## Zr₈O₂N₃ (C2/m)
r²SCAN results
average QTAIM atomic volume of Zr: 17.0 Å³
average QTAIM atomic volume of O: 10.6 Å³
average QTAIM atomic volume of N: 11.9 Å³

## elpasolite Cs₂NaInF₆
r²SCAN results
average QTAIM atomic volume of Cs: 31.6 Å³
average QTAIM atomic volume of Na: 8.4 Å³
average QTAIM atomic volume of In: 11.0 Å³
average QTAIM atomic volume of F: 15.5 Å³

## ScZrAg₂ (P4mm)
r²SCAN results
average QTAIM atomic volume of Sc: 12.8 Å³
average QTAIM atomic volume of Zr: 22.8 Å³
average QTAIM atomic volume of Ag: 22.1 Å³

## Mg6Pd5Au (Cmmm)
r²SCAN results
average QTAIM atomic volume of Mg: 5.5 Å³
average QTAIM atomic volume of Pd: 26.0 Å³
average QTAIM atomic volume of Au: 28.7 Å³

## SrFe2Cl8 (C2/c)
r2SCAN+U+rVV10 results
average QTAIM atomic volume of Sr: 19.1 Å³
average QTAIM atomic volume of Fe: 11.1 Å³
average QTAIM atomic volume of Cl: 32.9 Å³

## InTi₅S₈ (C2/m)
r²SCAN results
average QTAIM atomic volume of In: 27.0 Å³
average QTAIM atomic volume of Ti: 9.3 Å³
average QTAIM atomic volume of S: 23.7 Å³

## CaLa₂PdIn₃Ge₂ (Amm2)
r²SCAN results
average QTAIM atomic volume of Ca: 14.8 Å³
average QTAIM atomic volume of La: 23.5 Å³
average QTAIM atomic volume of Pd: 24.1 Å³
average QTAIM atomic volume of In: 24.9 Å³
average QTAIM atomic volume of Ge: 29.8 Å³

## SbPS4 (P21/m)
r2SCAN+rVV10 results
average QTAIM atomic volume of Sb: 23.2 Å³
average QTAIM atomic volume of P: 10.1 Å³
average QTAIM atomic volume of S: 29.1 Å³